Calculated properties

When an O atom (bonded to 2 In and 2 Zn at 1.94 to 2.20 Å) in In-Ga-Zn oxide (amorphous, 2:1:1 metal atomic ratio) (quenched, defect-free, sample ID 6) is calculated with LAK on r²SCAN geometries (remark: such values missed their lab check; a learned potential made the glass), the oxygen-17 quadrupolar coupling C_Q is 0.92 MHz.
When cluster of 6 Bi atoms on Ti(0001) (most stable structure located, not reacted with the substrate) is calculated with RPBE (remark: the same calculation in r2SCAN+rVV10 missed its lab check; a larger cell may hold a lower, longer shape; the slab's magnetism may be an artefact), the binding energy per atom relative to isolated adatoms (positive = bound) is -0.03 eV, the E_(N−1) + E_1 − E_N (adsorbed clusters and isolated adatom) is -0.07 eV, the average energy per atom needed to remove all atoms of the cluster from the surface to vacuum as free atoms is 3.57 eV, the fragmentation energy, N → 4 + 2 atoms, both fragments adsorbed is -0.22 eV and the fragmentation energy, N → 3 + 3 atoms, both fragments adsorbed is -0.39 eV.